Simulation summary

r2SCAN gives H interstitial in an amorphous In-Ge mixed oxide (In:Ge = 5:1 by moles of metal) (S6 (155-atom structural model)) (remark: a learned potential made the glass; not checked against measurements) an average energy across every O site relative to the most stable form found, +1 charge state of 0.81 eV and a standard deviation of the energy over all O sites, charge +1 of 0.39 eV.